Simulation summary

MACE-MPA-0 (machine-learned potential) predicts that Hg3Sb2P4 (P-43m, No. 215) has a polycrystalline P-wave velocity of 2.954 km s⁻¹, a transverse wave speed cT in a polycrystalline solid of 1.166 km s⁻¹ and a Debye temperature from elastic constants of 131.8 K.
CHGNet 0.3.0 (machine-learned potential) gives rock-salt chromium(III) nitride (remark: not the ground state) a polycrystalline P-wave velocity of 6.040 km s⁻¹, a transverse wave speed cT in a polycrystalline solid of 2.711 km s⁻¹ and a Debye temperature from elastic constants of 437.8 K.
SevenNet-0 (machine-learned potential) predicts that Cd3ZnS4 (P-43m, No. 215) has a polycrystalline P-wave velocity of 4.217 km s⁻¹, a transverse wave speed cT in a polycrystalline solid of 1.982 km s⁻¹ and a Debye temperature from elastic constants of 228.3 K.
MACE-MPA-0 (machine-learned potential) predicts that L12 Zr3Al has a polycrystalline P-wave velocity of 5.472 km s⁻¹, a transverse wave speed cT in a polycrystalline solid of 2.856 km s⁻¹ and a Debye temperature from elastic constants of 344.9 K.
As measured, ZrC (Fm-3m) has a longitudinal speed of sound of 8.24 km/s (298 K) and a Debye temperature of 649 K (calorimetric, per gram-atom of alloy, low-temperature heat capacity). PET-OMAD-S (machine-learned potential) gives cubic zirconium(IV) carbide a polycrystalline P-wave velocity of 7.873 km s⁻¹, a transverse wave speed cT in a polycrystalline solid of 4.576 km s⁻¹ and a Debye temperature from elastic constants of 647.5 K.
Experiment gives unstrained GaSb (zincblende, F-43m) a Debye temperature of 266 K (300 K). PET-OMAD-S (machine-learned potential) predicts that gallium(III) antimonide (using the InSb cell parameters) has a polycrystalline P-wave velocity of 3.423 km s⁻¹, a transverse wave speed cT in a polycrystalline solid of 2.261 km s⁻¹ and a Debye temperature from elastic constants of 226.1 K.
PET-OMAD-S (machine-learned potential) predicts that V6SiAs (Pm-3, No. 200) has a polycrystalline P-wave velocity of 6.841 km s⁻¹, a transverse wave speed cT in a polycrystalline solid of 3.775 km s⁻¹ and a Debye temperature from elastic constants of 537.5 K.
PET-OMAD-S (machine-learned potential) predicts that half-Heusler MgAuSn has a polycrystalline P-wave velocity of 3.634 km s⁻¹, a transverse wave speed cT in a polycrystalline solid of 1.897 km s⁻¹ and a Debye temperature from elastic constants of 225.6 K.
DFT-PBE gives 2H-SiGe a polycrystalline P-wave velocity of 6.245 km s⁻¹, a transverse wave speed cT in a polycrystalline solid of 3.811 km s⁻¹ and a Debye temperature from elastic constants of 446.5 K.
In the lab, CdS (P63mc) shows a longitudinal speed of sound of 4.5 km/s (300 K). In the lab, CdS (hexagonal, point group 6mm, P63mc) shows a transverse speed of sound of 1800 m/s (single crystal, shear mode). In the lab, CdS (wurtzite, P63mc) shows a Debye temperature of 219 K (0 K). DFT-PBEsol gives NaCl-type cadmium monosulfide a polycrystalline P-wave velocity of 4.717 km s⁻¹, a transverse wave speed cT in a polycrystalline solid of 2.498 km s⁻¹ and a Debye temperature from elastic constants of 308.4 K.
PET-OMat-S (machine-learned potential) predicts that trigermanium tetranitride (Fd-3m, No. 227) (using the Si3N4 cell parameters) has a polycrystalline P-wave velocity of 10.02 km s⁻¹, a transverse wave speed cT in a polycrystalline solid of 5.281 km s⁻¹ and a Debye temperature from elastic constants of 863.6 K.
PET-MAD-S 1.6 (machine-learned potential) gives NaCsGeF6 (F-43m, No. 216) a polycrystalline P-wave velocity of 3.436 km s⁻¹, a transverse wave speed cT in a polycrystalline solid of 1.718 km s⁻¹ and a Debye temperature from elastic constants of 223.4 K.
PET-OMat-S (machine-learned potential) gives BaSrMgReO6 (F-43m, No. 216) a polycrystalline P-wave velocity of 5.725 km s⁻¹, a transverse wave speed cT in a polycrystalline solid of 3.200 km s⁻¹ and a Debye temperature from elastic constants of 448.8 K.
DFT-PBEsol predicts that GaAl2As3 (I-4m2, No. 119) has a polycrystalline P-wave velocity of 5.454 km s⁻¹, a transverse wave speed cT in a polycrystalline solid of 3.101 km s⁻¹ and a Debye temperature from elastic constants of 361.7 K.
rigid-ion Morse (force field) predicts that BaSrZr2O6 (R3m, No. 160) (remark: doubtful) has a polycrystalline P-wave velocity of 7.447 km s⁻¹, a transverse wave speed cT in a polycrystalline solid of 4.233 km s⁻¹ and a Debye temperature from elastic constants of 573.4 K.
MACE-MPA-0+D3(BJ) (machine-learned potential) predicts that TiNiGe (F-43m, No. 216) (using the TiNiSn cell parameters) has a polycrystalline P-wave velocity of 4.900 km s⁻¹, a transverse wave speed cT in a polycrystalline solid of 2.877 km s⁻¹ and a Debye temperature from elastic constants of 369.7 K.